First-principles data

HSE06 predicts that Ta6Mo2W3Co in Immm has a density of electronic states g(E) within roughly 0.4 eV on either side of the Fermi level of 0.475 states/eV per atom and an E_mix (ref. Ta6Mo5Co and Ta6W5Co, both Immm) of 11.78 meV atom⁻¹.
PBEsol predicts that ordered Ba0.5Sr0.5RuO3 in P63/mmc has a density of electronic states g(E) within roughly 0.4 eV on either side of the Fermi level of 0.597 states/eV per atom.
v2-sregTM gives an antimony atom occupying a vanadium lattice site (site 1 of 3) in V5S8 in C2/m (1 in 10) a density of electronic states g(E) within roughly 0.4 eV on either side of the Fermi level of 0.546 states/eV per atom, a spin polarization around the Fermi energy of 13.95 %, a total magnetization of the cell of 2.509 μB and a largest on-site spin moment of 1.737 μB.
HSE06+D3(BJ) predicts that Bi substituting for S (site 3 of 4) in HfZr2TaS8 in C2/m (1 in 16) has a density of electronic states g(E) within roughly 0.4 eV on either side of the Fermi level of 0.266 states/eV per atom.